DFT results

compound & space group & system & functional & result \\
\hline
Sc$_{2}$InTlO$_{4}$ & Cm, no. 8 & - & GGA-PBEsol & volume 17.0 Å³/atom \\
Mo$_{2}$Ti & I4/mmm, no. 139 & - & DFT-LDA & density of states within about 0.2 eV of the Fermi level 0.792 states/eV per atom; mean Fermi velocity 4.846 10⁵ m/s \\
Zn$_{2}$CuPd$_{6}$ & Fmmm, no. 69 & point defect V$_{Zn}$ (q = 0), calculated in a cell of 27 atoms & HSE & density of states within about 0.4 eV of the Fermi level 0.412 states/eV per atom \\
Ga$_{8}$ZnRu$_{3}$Sc$_{3}$ & Pm$\bar{3}$m, no. 221 & dopants far apart & PBEsol+DMFT & largest lasting moment of a d shell in the paramagnet 0.108 μB; largest instantaneous moment of a d shell 1.459 μB \\